Simulation summary

* Y5Rh6Zn in Immm: r2SCAN number of 4d electrons per yttrium atom in filled states 2.0, centroid of the occupied Y 4d PDOS (EF = 0) -2.64 eV, number of 4d electrons per rhodium atom in filled states 8.5, centroid of the occupied Rh 4d PDOS (EF = 0) -2.42 eV, number of 3d electrons per zinc atom in filled states 10, centroid of the occupied Zn 3d PDOS (EF = 0) -7.02 eV
* KFeAs2O7 in P-1, no. 2: r2SCAN+U elastic modulus c11 75.9 GPa, elastic modulus c12 24.1 GPa, elastic modulus c13 35.5 GPa, elastic modulus c22 95.4 GPa, elastic modulus c23 9.9 GPa, elastic modulus c33 80.7 GPa
* Y2Ni15Zn2 in R-3m, no. 166: r2SCAN number of 4d electrons per yttrium atom in filled states 2.3, centroid of the occupied Y 4d PDOS (EF = 0) -2.85 eV, number of 3d electrons per nickel atom in filled states 8.9, centroid of the occupied Ni 3d PDOS (EF = 0) -2.03 eV, number of 3d electrons per zinc atom in filled states 10, centroid of the occupied Zn 3d PDOS (EF = 0) -7.59 eV
* CaLaSn in P4/nmm: r2SCAN number of 5d electrons per lanthanum atom in filled states 2.1, centroid of the occupied La 5d PDOS (EF = 0) -1.18 eV, number of 4f electrons per lanthanum atom in filled states 0.1, centroid of the occupied La 4f PDOS (EF = 0) -0.95 eV, number of 5s electrons per tin atom in filled states 1.5, centroid of the occupied Sn 5s PDOS (EF = 0) -6.81 eV
* TaFeSi in Pnma, no. 62: r2SCAN worst-axis ρ0λ 26.0 ×10⁻¹⁶ Ω m²
* TcRh6Sn in P4/mmm, no. 123: r2SCAN smallest rhodium–rhodium separation d_min 2.66 angstrom, shortest Tc–Rh distance 2.66 angstrom, shortest Rh–Sn distance 2.72 angstrom
* MgScVS4 in Imma, no. 74: r2SCAN maximum sphere-projected spin moment 1.74 Bohr magnetons, ΔE (lowest non-altermagnetic order minus lowest altermagnetic order) -2.3 meV per magnetic atom
* Sm2Cr2Fe15 in R-3m, no. 166: r2SCAN number of 5d electrons per samarium atom in filled states 2.5, centroid of the occupied Sm 5d PDOS (EF = 0) -2.34 eV, number of 3d electrons per chromium atom in filled states 5.2, centroid of the occupied Cr 3d PDOS (EF = 0) -2.12 eV, number of 3d electrons per iron atom in filled states 6.7, centroid of the occupied Fe 3d PDOS (EF = 0) -2.57 eV
* Ta2VTe6 in C2/m, no. 12: r2SCAN+rVV10 principal EFG component Vzz at the Ta site -16.5 ×10²¹ V/m², Ta-site field-gradient asymmetry parameter 0.49, Ta quadrupolar coupling constant CQ (absolute value) 1263 MHz, maximum tantalum nuclear quadrupole resonance (NQR) frequency 264 MHz, principal EFG component Vzz at the V site 2.49 ×10²¹ V/m², V-site field-gradient asymmetry parameter 0.85
* Mg5TiZn6 in Cmmm, no. 65: r2SCAN shortest Ti–Zn distance 2.72 angstrom, shortest Mg–Zn distance 2.75 angstrom
* Cr3Nb5Se20 in Pm, no. 6: r2SCAN+rVV10 V/N 22.0 Å³/atom
* Cs3GeCl7 in P4/mbm, no. 127: r2SCAN + SOC valence-band spin splitting Δv 0.00 meV, spin-splitting parameter α of the valence band 0.00 eV Å, conduction band spin-splitting energy 0.00 meV, CB spin-splitting coefficient α 0.00 eV Å
* SrZnTeO5 in C2/c, no. 15: r2SCAN (remark: elastically unstable) crystal density 5.52 g/cm^3
* ScNiRuAl in Pmmm: r2SCAN Ni quadrupolar coupling constant CQ (absolute value) 7.53 MHz, maximum nickel nuclear quadrupole resonance (NQR) frequency 4.01 MHz, principal EFG component Vzz at the Ru site 8.69 ×10²¹ V/m², Ru-site field-gradient asymmetry parameter 0.22, Ru quadrupolar coupling constant CQ (absolute value) 96.7 MHz, maximum ruthenium nuclear quadrupole resonance (NQR) frequency 28.7 MHz
* WMoRh2 in Pmm2, no. 25: r2SCAN shortest Mo–Rh distance 2.70 angstrom, shortest W–Rh distance 2.70 angstrom
* SrRuZnP in P4/nmm, no. 129: r2SCAN shortest Ru–P distance 2.32 angstrom, smallest zinc–zinc separation d_min 2.81 angstrom, shortest Sr–P distance 3.21 angstrom
* Co3RuSb8 in P2/m, 99Ru Mössbauer spectrum: r2SCAN Ru isomer shift relative to Ru metal -0.55 mm/s, signed quadrupole coupling constant (QCC) of Ru 1.28 mm/s, principal EFG component Vzz at the Ru site 16.6 ×10²¹ V/m², Ru-site field-gradient asymmetry parameter 0.68
* Li2HgI4 in I-42m, no. 121: r2SCAN + SOC depth of the split-off band below the valence-band maximum 0.91 eV, valence-band spin splitting Δv 0.00 meV, spin-splitting parameter α of the valence band 0.10 eV Å, conduction band spin-splitting energy 0.00 meV, CB spin-splitting coefficient α 0.17 eV Å
* Ba4Nb25O40 in P2/m, no. 10: r2SCAN number of 5p electrons per barium atom in filled states 5.9, centroid of the occupied Ba 5p PDOS (EF = 0) -13.47 eV, number of 4d electrons per niobium atom in filled states 3.3, centroid of the occupied Nb 4d PDOS (EF = 0) -3.79 eV, number of 2p electrons per oxygen atom in filled states 4.9, centroid of the occupied O 2p PDOS (EF = 0) -5.40 eV
* Hf3TaZn2 in P4/mmm, no. 123: r2SCAN DOS at EF with SOC 0.72 per eV per atom, cohesive energy including spin-orbit coupling 4.88 eV atom⁻¹
* Ag4InGa in Cmcm, no. 63: r2SCAN principal EFG component Vzz at the In site -5.21 ×10²¹ V/m², In-site field-gradient asymmetry parameter 0.90, In quadrupolar coupling constant CQ (absolute value) 97.3 MHz, maximum indium nuclear quadrupole resonance (NQR) frequency 15.1 MHz, principal EFG component Vzz at the Ga site 2.16 ×10²¹ V/m², Ga-site field-gradient asymmetry parameter 0.38
* Pa2PI2 in P-3m1, no. 164: r2SCAN+rVV10 spin polarization of the current -80 %
* CaZnBi in C2/m, no. 12: HSE06 calculated smallest direct gap 0.56 eV, calculated Eg (with SOC) 0.00 eV
* Pd6Pt2Al in C2/m, no. 12: r2SCAN 4d-projected local density of states at the Fermi level per eV per palladium atom 1.05, 5d-projected local density of states at the Fermi level per eV per platinum atom 1.79, 3p-projected local density of states at the Fermi level per eV per aluminum atom 0.17
* VAgAu6 in P4/mmm, no. 123: r2SCAN DOS at EF with SOC 0.64 per eV per atom
* NaThON in R-3m, no. 166: r2SCAN shortest Th–N distance 2.34 angstrom, shortest Na–O distance 2.38 angstrom
* BaCuRuO5 in C2/c, no. 15: r2SCAN+U total magnetic moment per atom 0.00 μB per atom
* PtAg3Au12 in P4/mmm, no. 123: r2SCAN number of 5d electrons per platinum atom in filled states 9.3, centroid of the occupied Pt 5d PDOS (EF = 0) -2.36 eV, number of 4d electrons per silver atom in filled states 9.9, centroid of the occupied Ag 4d PDOS (EF = 0) -4.56 eV, number of 5d electrons per gold atom in filled states 9.8, centroid of the occupied Au 5d PDOS (EF = 0) -4.27 eV
* C7H7ClCuNO in P2_1/c, no. 14: r2SCAN+rVV10 Cu quadrupolar coupling constant CQ (absolute value) 31.8 MHz, maximum copper nuclear quadrupole resonance (NQR) frequency 16.4 MHz, principal EFG component Vzz at the O site -18.2 ×10²¹ V/m², O-site field-gradient asymmetry parameter 0.28, O quadrupolar coupling constant CQ (absolute value) 11.2 MHz, maximum oxygen nuclear quadrupole resonance (NQR) frequency 3.32 MHz
* PbBiF7 in P2_1, no. 4: HSE06 calculated smallest direct gap 3.59 eV, calculated Eg (with SOC) 3.10 eV, calculated direct gap Eg,dir with spin-orbit coupling included 3.43 eV
* BaRhF5 in C2/c: HSE06 calculated Eg 2.87 eV
* Li3PaI7 in Cm: r2SCAN+rVV10 shifted to the HSE06 gap refractive index in the long-wavelength limit 1.83, high-frequency dielectric constant ε∞ 3.36, 589 nm refractive index 1.88, long-wavelength refractive-index anisotropy 0.036, birefringence at 589 nm 0.039, Abbe number 28